First-principles data

BaOsF6 (space group R-3m) | SevenNet-l3i5+D3(BJ) (machine-learned potential) | incompressibility: 49 GPa
Ga2Te5 (space group C2/m, no. 12) | r2SCAN+D3(BJ) | incompressibility: 20 GPa
Al2ZnY8 (space group C2/m, no. 12) | PBEsol | incompressibility: 51 GPa
HgPo (space group Fm-3m, no. 225) | HSE06 | incompressibility: 50 GPa
HfGe (space group Fm-3m, no. 225) | r2SCAN | incompressibility: 124 GPa
La2PdGa (space group P4/mmm) | PET-OMat-S (machine-learned potential) | incompressibility: 58 GPa
Ni7Pd (space group P4/mmm, no. 123) | r2SCAN | incompressibility: 212 GPa
Sn2Au2Sr3 (space group C2/m, no. 12) | PBEsol | incompressibility: 43 GPa
Rb2O4ICl (space group C2/m, no. 12) | MACE-MPA-0 (machine-learned potential) | incompressibility: 19 GPa
Ga3Rh2RuSc3 (space group P-62m, no. 189) | PBEsol | incompressibility: 137 GPa
In4Si (space group P-1, no. 2) | r2SCAN | incompressibility: 40 GPa
HfZrN (space group P2/m) | PBEsol | incompressibility: 169 GPa
PbSr4S5 (space group I4/mmm, no. 139) | PET-MAD-S 1.6 (machine-learned potential) | incompressibility: 54 GPa
LiNaK4B2P4 (space group Cm, no. 8) | PBEsol | incompressibility: 23 GPa
ZnNb2Hf2 (space group I4/mmm, no. 139) | PBEsol | incompressibility: 137 GPa
rhombohedral SnCdO3 | PBEsol | incompressibility: 145 GPa [measured: SnCdO3 (phase not stated): bulk modulus 185 GPa]